compound	symmetry	functional	isotropic Eliashberg Tc (r2SCAN, SOC-corrected where applicable) [K]
hexagonal ScAg5	P-62m, #189	isotropic Eliashberg theory in r²SCAN	0.0